DFT results

| crystal | case | method | work function [eV] |
|---|---|---|---|
| VRh2 | thin film exposing the (100) face, about 10 Å thick, with Pt for the outermost Rh | r2SCAN meta-GGA | 4.75 |